Bi7SbSe12 (space group Pm), in the unit cell of Bi7SbS12 by HSE12 -> calculated band gap 1.40 eV